{"compound": "SrZn2InGa", "space_group": "I4mm", "system": "(100) surface, 8.8 Å film", "method": "DFT-r2SCAN", "work function Φ [eV]": 3.56}
{"compound": "L12-ordered Au3Cu", "method": "AM05", "DOS near EF (about ±0.4 eV) [states/eV per atom]": 0.294}